Formula  Space group  Functional  Result
AlCu4Zr  P6/mmm, hexagonal  DFT (r2SCAN)  number of 4d electrons per zirconium atom in filled states 3.2; mean energy of the filled zirconium 4d states measured from the Fermi level -2.25 eV; number of 3d electrons per copper atom in filled states 9.7; mean energy of the filled copper 3d states measured from the Fermi level -3.28 eV; number of 3p electrons per aluminum atom in filled states 2.8; mean energy of the filled aluminum 3p states measured from the Fermi level -3.43 eV
NiAg2TlF8  P2/m, monoclinic  r2SCAN+U  number of 6s electrons per thallium atom in filled states 0.7; occupied Tl 6s band center relative to the valence band maximum -6.89 eV; number of 6p electrons per thallium atom in filled states 0.5; occupied Tl 6p band center relative to the valence band maximum -4.95 eV; number of 4d electrons per silver atom in filled states 9.6; occupied Ag 4d band center relative to the valence band maximum -1.97 eV
ZnPd6La  P4/mmm, tetragonal  DFT (r2SCAN)  number of 3d electrons per zinc atom in filled states 10; mean energy of the filled zinc 3d states measured from the Fermi level -6.78 eV
Li3P11  Cm, monoclinic  DFT (r2SCAN)  number of 3p electrons per phosphorus atom in filled states 3.5; occupied P 3p band center relative to the valence band maximum -3.79 eV
Fe5Ni7  C2/m  DFT (r2SCAN)  number of 3d electrons per iron atom in filled states 6.7; mean energy of the filled iron 3d states measured from the Fermi level -3.12 eV; number of 3d electrons per nickel atom in filled states 8.8; mean energy of the filled nickel 3d states measured from the Fermi level -2.32 eV
TiCoAl2  P4/mmm  DFT (r2SCAN)  number of 3d electrons per titanium atom in filled states 3.0; mean energy of the filled titanium 3d states measured from the Fermi level -1.40 eV; number of 3d electrons per cobalt atom in filled states 8.1; mean energy of the filled cobalt 3d states measured from the Fermi level -1.98 eV; number of 3p electrons per aluminum atom in filled states 2.4; mean energy of the filled aluminum 3p states measured from the Fermi level -3.65 eV
Cs3YU2Te6  C2/m  r2SCAN+rVV10  number of 5s electrons per tellurium atom in filled states 1.7; occupied Te 5s band center relative to the valence band maximum -11.27 eV; number of 5p electrons per tellurium atom in filled states 4.7; occupied Te 5p band center relative to the valence band maximum -2.74 eV
Ca2NiPd3  R-3m  DFT (r2SCAN)  number of 3d electrons per nickel atom in filled states 9.0; mean energy of the filled nickel 3d states measured from the Fermi level -1.26 eV; number of 4d electrons per palladium atom in filled states 9.5; mean energy of the filled palladium 4d states measured from the Fermi level -3.05 eV
ScGdBa3S6  R-3c, rhombohedral  r2SCAN+rVV10  number of 5p electrons per barium atom in filled states 6.0; occupied Ba 5p band center relative to the valence band maximum -11.79 eV; number of 5d electrons per gadolinium atom in filled states 1.9; number of 4f electrons per gadolinium atom in filled states 7.1; occupied Gd 4f band center relative to the valence band maximum -3.90 eV; number of 3d electrons per scandium atom in filled states 1.6
CrTa3P6O24  R3, rhombohedral  r2SCAN+U  number of 3d electrons per chromium atom in filled states 4.0; occupied Cr 3d band center relative to the valence band maximum -1.96 eV; number of 5d electrons per tantalum atom in filled states 2.3; occupied Ta 5d band center relative to the valence band maximum -5.55 eV; number of 3p electrons per phosphorus atom in filled states 1.0; occupied P 3p band center relative to the valence band maximum -6.02 eV
Rb3Pb2USe6  C2/m  r2SCAN+rVV10  number of 4p electrons per rubidium atom in filled states 6.0; occupied Rb 4p band center relative to the valence band maximum -10.69 eV; number of 6s electrons per lead atom in filled states 1.9; occupied Pb 6s band center relative to the valence band maximum -6.68 eV; number of 6p electrons per lead atom in filled states 1.6; number of 6d electrons per uranium atom in filled states 2.6
TcNa3KO5  C2/m, monoclinic  DFT (r2SCAN)  number of 3p electrons per potassium atom in filled states 5.9; occupied K 3p band center relative to the valence band maximum -13.85 eV; number of 4d electrons per technetium atom in filled states 4.4; occupied Tc 4d band center relative to the valence band maximum -5.83 eV; number of 2p electrons per oxygen atom in filled states 5.0; occupied O 2p band center relative to the valence band maximum -3.72 eV